DFT results

* bare TiN(100) vs. amorphous SiO2 (4.1 OH nm⁻²), initial uptake of TiCl4 after the inhibitor acetic acid (100 Pa; a full layer wherever it stays), precursor at 10 Pa: transition-state theory on optB88-vdW//r2SCAN+rVV10 (no better than guessing on published processes) (remark: r2SCAN+rVV10 missed its lab check on sticking probabilities; first steps on ideal surfaces, not a film's selectivity; one patch of a glass that a learned potential made; the limits are for a further step that takes 1 s or no time; the slab has a lower form; this approach missed its lab check on selectivity; uptake on TiN(100) is rough) lower limit of log10 of the uptake rate on TiN(100) over that on SiO2 (150 °C) -3.9, upper limit of log10 of the uptake rate on TiN(100) over that on SiO2 (150 °C) 7.2